Calculated properties

r²SCAN run on cubic cobalt disilicide (#225), tungsten substitutional on silicon (W_Si) (remark: not checked against measurements) finished: formation energy relative to that of W's most stable site (extreme Co-rich limit, where a native defect costs no energy) = 0.00 eV, formation energy relative to that of W's most stable site (extreme Si-rich limit, where a native defect costs no energy) = 0.32 eV, formation energy relative to that of W's most stable site (chemical potentials midway between their two extremes) = 0.09 eV
r²SCAN run on monoclinic AlCu (#12), tungsten substitutional on copper (W_Cu), the 4i Cu site whose nearest neighbor is Al at 2.49 Å, cell with β = 125° (remark: not checked against measurements) finished: formation energy relative to that of W's most stable site (extreme Cu-rich limit, where a native defect costs no energy) = 0.00 eV, formation energy relative to that of W's most stable site (extreme Al-rich limit, where a native defect costs no energy) = 0.00 eV, formation energy relative to that of W's most stable site (chemical potentials midway between their two extremes) = 0.00 eV
RPBE run on ZrSi2 (Cmcm), W on Zr's site (remark: not checked against measurements) finished: formation energy relative to that of W's most stable site (extreme Zr-rich limit, where a native defect costs no energy) = 0.88 eV, formation energy relative to that of W's most stable site (extreme Si-rich limit, where a native defect costs no energy) = 0.00 eV, formation energy relative to that of W's most stable site (chemical potentials midway between their two extremes) = 0.00 eV
r²SCAN run on tetragonal titanium trialuminide (#139), tungsten substitutional on titanium (W_Ti), D022 structure (remark: not checked against measurements) finished: formation energy relative to that of W's most stable site (extreme Al-rich limit, where a native defect costs no energy) = 0.00 eV, formation energy relative to that of W's most stable site (extreme Ti-rich limit, where a native defect costs no energy) = 0.00 eV, formation energy relative to that of W's most stable site (chemical potentials midway between their two extremes) = 0.00 eV
RPBE run on cubic nickel monoaluminide (#221), tungsten substitutional on aluminum (W_Al) (remark: not checked against measurements) finished: formation energy relative to that of W's most stable site (extreme Ni-rich limit, where a native defect costs no energy) = 0.00 eV, formation energy relative to that of W's most stable site (extreme Al-rich limit, where a native defect costs no energy) = 0.61 eV, formation energy relative to that of W's most stable site (chemical potentials midway between their two extremes) = 0.00 eV
r²SCAN run on orthorhombic titanium disilicide (#70), tungsten substitutional on titanium (W_Ti), with a the shortest axis and c the longest (remark: not checked against measurements) finished: formation energy relative to that of W's most stable site (extreme Ti-rich limit, where a native defect costs no energy) = 0.00 eV, formation energy relative to that of W's most stable site (extreme Si-rich limit, where a native defect costs no energy) = 0.00 eV, formation energy relative to that of W's most stable site (chemical potentials midway between their two extremes) = 0.00 eV
PBEsol run on RhSi (Pnma), W on Si's site (remark: not checked against measurements) finished: formation energy relative to that of W's most stable site (extreme Rh-rich limit, where a native defect costs no energy) = 0.00 eV, formation energy relative to that of W's most stable site (extreme Si-rich limit, where a native defect costs no energy) = 3.70 eV, formation energy relative to that of W's most stable site (chemical potentials midway between their two extremes) = 0.68 eV
PBEsol run on cubic rhodium aluminide (#221), tungsten substitutional on aluminum (W_Al) (remark: not checked against measurements) finished: formation energy relative to that of W's most stable site (extreme Rh-rich limit, where a native defect costs no energy) = 0.00 eV, formation energy relative to that of W's most stable site (extreme Al-rich limit, where a native defect costs no energy) = 2.30 eV, formation energy relative to that of W's most stable site (chemical potentials midway between their two extremes) = 0.46 eV
RPBE run on tetragonal niobium trialuminide (#139), tungsten substitutional on aluminum (W_Al), the 2b Al site, D022 structure (remark: not checked against measurements; it's magnetic in only some functionals) finished: formation energy relative to that of W's most stable site (extreme Al-rich limit, where a native defect costs no energy) = 3.71 eV, formation energy relative to that of W's most stable site (extreme Nb-rich limit, where a native defect costs no energy) = 0.00 eV, formation energy relative to that of W's most stable site (chemical potentials midway between their two extremes) = 1.81 eV
PBEsol run on orthorhombic platinum monosilicide (#62), tungsten substitutional on silicon (W_Si) (remark: not checked against measurements; the crystal distorts easily, so it may depend on the cell) finished: formation energy relative to that of W's most stable site (extreme Pt-rich limit, where a native defect costs no energy) = 2.28 eV, formation energy relative to that of W's most stable site (extreme Si-rich limit, where a native defect costs no energy) = 4.20 eV, formation energy relative to that of W's most stable site (chemical potentials midway between their two extremes) = 3.24 eV
RPBE run on Ni2Si (Pnma), W on Si's site (remark: not checked against measurements) finished: formation energy relative to that of W's most stable site (extreme Ni-rich limit, where a native defect costs no energy) = 0.00 eV, formation energy relative to that of W's most stable site (extreme Si-rich limit, where a native defect costs no energy) = 2.90 eV, formation energy relative to that of W's most stable site (chemical potentials midway between their two extremes) = 1.37 eV
r²SCAN run on trigonal Al3Ni2 (#164), tungsten substitutional on aluminum (W_Al), the 1a Al site (remark: not checked against measurements) finished: formation energy relative to that of W's most stable site (extreme Ni-rich limit, where a native defect costs no energy) = 1.12 eV, formation energy relative to that of W's most stable site (extreme Al-rich limit, where a native defect costs no energy) = 1.77 eV, formation energy relative to that of W's most stable site (chemical potentials midway between their two extremes) = 1.44 eV